Calculated properties

* diamond cubic Si (Fd3̄m), Cᵢ defect, q = 0, C2v: PBEsol at r²SCAN's lattice length of the shortest C–Si bond at the defect center in a supercell of 64 lattice sites with single-k-point sampling 1.752 angstrom
* α-quartz SiO₂, C_O-Ge_Si associate, C1 geometry, q = -1: PBEsol at r²SCAN's lattice d(C–Si) at the defect 1.780 angstrom